Computed values

When rhombohedral TiBiRu2O6 [#146] is calculated with MACE-MPA-0 (machine-learned potential) (remark: doubtful: the cell and its end members may not have kept one structure), the excess enthalpy over a mechanical mixture of R3c BiRuO3 and R3c TiRuO3 is 56.12 meV per atom.